Simulation summary

With HISS, we obtain for monoclinic Ga$_8$NiCo$_3$Ba$_4$ in Cm, #8 (remark: doubtful: it includes the strain energy of another functional's geometry) an energy of mixing from BaNiGa2 and BaCoGa2 in the Cmcm structure of -0.784 meV/atom.
Calculations on triclinic Ga$_4$NiCoBa$_2$ in P$\bar{1}$, #2 with HSE06 (remark: doubtful: it includes the strain energy of another functional's geometry) yield an energy of mixing from BaNiGa2 and BaCoGa2 in the Cmcm structure of -1.687 meV/atom.